Computed values

uncovered (100) face of Si₀.₅Ge₀.₅, reconstructed into asymmetric dimers with primitive (2×2) periodicity, C atom (in CO; bonded to O, and to Si of the surface) of reacted Mo(CO)6 (split into C5MoO5 (on Ge and Si) and CO (on Si)), coverage 0.82 per nm²; r²SCAN on r²SCAN+rVV10 geometries (remark: one random arrangement of the alloy; other products may be lower; less sure, as electrons probably drifted into a level that the hole pulls down); Bader charge of C (with the core hole, counting its charge) 0.02 e; adsorbate's gain of Bader electrons with the core hole (which overstates the charge transfer) 0.80
hydroxylated monoclinic HfO₂ (1̄11) facet with 2.3 terminal OH and 2.3 μ-OH groups per nm², C atom (in C9H17N2Zr; bonded to 3 H and N; one of 4 alike) of the adsorbed product of the step O-H* + ZrCp(NMe2)3 → O-Zr(C5H5)(NMe2)2* + HNMe2, coverage 0.76 per nm²; r²SCAN on r²SCAN+rVV10 geometries (remark: the product may have lower forms); Bader charge of C (ground state) 0.32 e; Bader charge of C (with the core hole, counting its charge) -0.79 e; adsorbate's gain of Bader electrons with the core hole (which overstates the charge transfer) 0.15; range of the initial-state C 1s shifts over the like atoms (highest less lowest) 0.14 eV